Calculated properties

Formula & Symmetry & System & Theory & Result \\
\hline
Co$_3$PtO & R$\bar{3}$m, no. 166 & - & DFT-r2SCAN & magnetic moment 0.00 μB/atom \\
CoRhGeO$_5$ (1 1 2) & P2$_1$/c, no. 14 & spin-restricted & DFT-r2SCAN & specific surface energy 1.60 J/m2 \\
Mn$_8$Pt$_7$Si (1 1 1) & I4/mmm, no. 139 & - & DFT-r2SCAN & workfunction 4.65 eV \\
Mn$_9$Pd$_{10}$Ge$_8$ & R3, no. 146 & - & DFT-r2SCAN & shear elastic modulus 36 GPa; tensile modulus 98 GPa \\